Calculated properties

According to optB88-vdW, rhombohedral ordered In0.4Al0.6Sb0.4As0.6 in R3m, no. 160 has a volume of 28.6 Å³ per atom. According to r2SCAN+D3(BJ), trigonal ZrSnSSe3 in P3m1, no. 156 has a volume of 25.2 Å³ per atom.